Simulation summary

r²SCAN gives Co4Zn(110) (I4/m, No. 87) an electron work function of 4.4 eV.
r2SCAN+rVV10 predicts that the (110) surface of InBi (F-43m) has an electron work function of 4.3 eV.
r²SCAN gives Y5Ge6(131) (Cmmm, No. 65) an electron work function of 3.8 eV.
r²SCAN predicts that the (102) surface of Sc2InAl (P4/mmm) has an electron work function of 4.0 eV.